Simulation summary

CH₃CH₂CH₂CH₂* dissociation to CH₃CH₂CH₂CH* + H* at the (111) surface of rhodium was studied in RPBE//rev-vdW-DF2 (remark: not checked against measurements), where its reaction energy for separately adsorbed reactants and products equals -0.30 eV.

Within rev-vdW-DF2, CH₂C* dissociation to CHC* + H* at the (111) surface of molybdenum (remark: not checked against measurements) is found to have a reaction energy for separately adsorbed reactants and products of -0.67 eV.

cyclo[CCH₂CH₂CHCCHCH₂CH]* + O* → cyclo[CCCH₂CH₂CCHCH₂CH]* + OH* on Ir(111) was studied in RPBE//rev-vdW-DF2 (remark: not checked against measurements), where its reaction energy for separately adsorbed reactants and products equals -0.07 eV.

the Si₂H₆* + Cl* → SiH₃SiH₂* + HCl* step on the (110) surface of W was studied in rev-vdW-DF2 (remark: not checked against measurements; an adsorbate has partly split), where its reaction energy for separately adsorbed reactants and products equals 2.08 eV.

the fragmentation of surface-bound Mo((CH₃)₃CNH₂)(NH₂) into Mo(NH₂) and (CH₃)₃CNH₂ adsorbates on Mo/N-terminated beta-Mo₂N(001) was studied in r²SCAN+rVV10//rev-vdW-DF2 (remark: this method puts whole depositions too far uphill), where its reaction energy for separately adsorbed reactants and products equals -0.07 eV.

RuO₃* dissociation to RuO₂* + O* on Si/Ru(0001) with 15.7 Si atoms/nm² (periodic surface cell of 1.02 square nanometres) was studied in rev-vdW-DF2 (remark: this method puts whole depositions too far uphill; the surface itself rearranges; an adsorbed state may be short-lived; the layer is metastable), where its reaction energy for separately adsorbed reactants and products equals -1.02 eV.

Within rev-vdW-DF2//r²SCAN+rVV10, the reaction [C4H10O3P]* + HfCl4 → Cl* + [C4H10O3P]HfCl3* at a full inhibitor layer of butylphosphonic acid (bound by BuPO3H2 → PC4H10O3* + ½ H2; 5.4 per nm²) on Cu(111) (clean surface) (1.48 nm² periodic slab model) (remark: not checked against measurements; includes a rearrangement of the surface) is found to have an energy of the adsorbed products relative to the separated reactants of 0.22 eV.

The reaction O-H* + MoOF4 → O-MoOF3* + HF on methylated amorphous SiO2 (a model of SiOCH), with 2.8 Si-CH3 and 1.4 OH per nm² (1.45 nm² cell) was studied in HSE06-D3(BJ)//r²SCAN+rVV10 (remark: not checked against measurements; one patch of a glass that a learned potential made; the slab may have a lower form), where its energy of the adsorbed products relative to the separated reactants equals -0.63 eV, its reaction energy from the separated reactants to the separated products equals -0.21 eV and its desorption energy E_des of the gas-phase product equals 0.42 eV.

Within r²SCAN on r²SCAN+rVV10 geometries, the reaction Si-O + H2 → Si-H + H-O of one molecule with one Si-O bond in carbon-doped oxide (SiCOH) with one CH3 per Si (amorphous Si₂₂C₂₂O₃₃H₆₆ model) (one typical bond, r = 1.63 Å, θ(Si–O–Si) = 133°, nearest neighbors of attacked Si: 3 O and 1 C, of leaving O: 2 Si) (remark: the same calculation in r2SCAN+rVV10 missed its lab check on reaction energies; the glass is a bond-switching model) is found to have a ΔE_r with respect to the isolated gas molecule and the empty glass host (exothermic if < 0) of 1.30 eV.

Within optB88-vdW//rev-vdW-DF2, the reaction Mo(N(CH3)2)4* → Mo(N(CH3)2)3* + N(CH3)2* on Si-terminated hexagonal MoSi2(10-11) (remark: this method puts whole depositions too far uphill) is found to have a reaction energy for separately adsorbed reactants and products of -1.37 eV.

The reaction Ru(tmm)(CO)3 → Ru(tmm)(CO)2* + CO (Ru(tmm)(CO)3 = tricarbonyl(trimethylenemethane)ruthenium) at a full inhibitor layer of butanethiol (bound by BuSH + OH* → C4H9S* + H2O; 3.1 per nm²) on amorphous Ta₂O₅ film surface with an areal OH density of 4.7/nm² (1.27 nm² periodic slab model) was studied in r²SCAN+rVV10 (remark: not checked against measurements; one patch of a glass that a learned potential made; the slab has a lower form), where its energy of the adsorbed products relative to the separated reactants equals 0.98 eV and its reaction energy from the separated reactants to the separated products equals 1.00 eV.

the reaction SiF₃N(CH₃)₂* → N(CH₃)₂* + SiF₃* on Si-terminated PtSi(011) (axes b < a < c) was studied in r²SCAN+rVV10//rev-vdW-DF2 (remark: not checked against measurements), where its reaction energy for separately adsorbed reactants and products equals -0.83 eV.

Within r²SCAN+rVV10//rev-vdW-DF2, Nb(CH₃O)₃* → Nb(CH₃O)₂* + CH₃O* on Si-terminated NbSi₂(101̄2) (remark: this method puts whole depositions too far uphill) is found to have a reaction energy for separately adsorbed reactants and products of -0.50 eV.

The reaction SiHCl3 → SiHCl2* + Cl* (opening one of the surface's Si-Si bonds) on Cl-terminated Si(100)-(2×1), one Cl per surface dimer atom (1.18 nm² periodic slab model) was studied in rev-vdW-DF2//r²SCAN+rVV10 (remark: not checked against measurements), where its energy of the adsorbed products relative to the separated reactants equals 1.68 eV.

Within rev-vdW-DF2//r²SCAN+rVV10, the etch step (*N)2SiF2 + H2O(g) → (*N)SiF2(OH) + *NH (H2O breaking the Si-N back bond; once the site has reacted with 1 HF; the site also has a dative bond to *NH2) on β-Si₃N₄(0001) with surface densities of 6.0 NH₂/nm² and 6.0 NH/nm² (in-plane supercell area: 1.50 nm2) (remark: not checked against measurements; other bonds change too) is found to have a ΔE_rxn (separated reactants → product, most favourable site found) of -1.16 eV.

Within r²SCAN+rVV10, the reaction La-O + HF → La-F + H-O of one molecule with one La-O bond in La₂O₃ in the amorphous state (one typical site: 2.48 Å bond, attacked La with 7 O neighbors, leaving O with 4 La neighbors, angles to the bond 93°, 98° and 103°) (remark: this method missed its lab check on reaction energies; a learned potential made the glass; other bonds change too; the search is unsure in glasses with a metal; the molecule falls apart with no barrier; the attacked bond doesn't fully break) is found to have a ΔE_r with respect to the isolated gas molecule and the empty glass host (exothermic if < 0) of -1.46 eV.